Calculated properties

Fe4Pd intermetallic (R-3m)
functional: DFT (PBE)
theoretical density: 8.628 g/cm3
mean nearest-neighbour distance: 2.472 angstrom
unit cell dimension a: 4.148 angstrom
cell length c: 12.78 angstrom
mean distance d_avg of the 8 nearest atoms from the Pd site: 2.576 angstrom